First-principles data

Crystal, Space group, Case, Method, Volume [Å³ per atom]
ZrTaSeTe3, P3m1, -0.5% biaxial strain in the (0001) plane, vdW-DF3-opt2, 26.8